Simulation summary

r²SCAN molecular dynamics predicts that the recoil ejection of Cl from the surface of a-Al2O3 with OH (reconstructed) + 0.9 HCl nm⁻² (T = 0 K, cell area A = 1.11 nm², E_recoil = 6.255 eV, outward and ⊥ surface, Cl bound to 1 surface Al, height −0.34 Å relative to the topmost atom, single trajectory) (remark: a learned potential made the glass) has an outward z-displacement of Cl at time 8.8 fs of 0.50 Å, an outward z-displacement of Cl at time 19.3 fs of 1.04 Å, an outward z-displacement of Cl at time 29.8 fs of 1.53 Å, an outward z-displacement of Cl at time 41.8 fs of 2.03 Å and an outward z-displacement of Cl at time 55.3 fs of 2.54 Å.

r²SCAN molecular dynamics predicts that the recoil ejection of Cl from the surface of a-InGaZnO4, initially bare, after adding HCl at 1.7 nm⁻² (T = 0 K, cell area A = 1.16 nm², E_recoil = 5.158 eV, outward and ⊥ surface, Cl bound to 1 surface Ga, height −0.61 Å relative to the topmost atom, single trajectory) (remark: a learned potential made the glass) has an outward z-displacement of Cl at time 10.3 fs of 0.53 Å, an outward z-displacement of Cl at time 20.8 fs of 1.00 Å, an outward z-displacement of Cl at time 34.3 fs of 1.52 Å, an outward z-displacement of Cl at time 50.8 fs of 2.04 Å, an outward z-displacement of Cl at time 68.8 fs of 2.51 Å and an outward z-displacement of Cl at time 91.3 fs of 3.03 Å.

r²SCAN molecular dynamics gives the recoil ejection of Cl from the surface of one-layer MoS2 bearing 2.9 added Cl atoms per nm² (single recoil event of 3.439 eV, outermost Cl knocked outward at 0° to the surface normal, 1 Cl-Mo bond to the substrate, 1.40 nm² supercell at 0 K) an outward z-displacement of Cl at time 14 fs of 0.57 Å, an outward z-displacement of Cl at time 27.08 fs of 1.01 Å, an outward z-displacement of Cl at time 47.06 fs of 1.53 Å and an outward z-displacement of Cl at time 71.87 fs of 2.02 Å.